DFT results

Within HSE06 on r2SCAN geometries, an O atom (bonded to 2 In and 1 Ga at 1.85 to 2.14 Å) in amorphous In-Ga-Zn-O (In:Ga:Zn = 1:4:1) (defect-free quenched configuration #2) (remark: such values missed their lab check; a learned potential made the glass) is found to have an electric quadrupole coupling constant C_Q of the O-17 nucleus of 5.55 MHz.
Within r2SCAN, an O atom (bonded to 2 In, 1 Ga and 1 Zn; 2.43 Å from the defect) at an O vacancy (charge 0; the missing O was bonded to 2 In and 2 Ga; nearest metals In at 1.9 Å, Ga at 2.2 Å, In at 2.3 Å, Ga at 2.4 Å and In at 2.9 Å) in amorphous In-Ga-Zn oxide (In:Ga:Zn = 3:2:1) (remark: such values missed their lab check; a learned potential made the glass) is found to have an electric quadrupole coupling constant C_Q of the O-17 nucleus of 3.07 MHz and an EFG asymmetry parameter η of 0.21.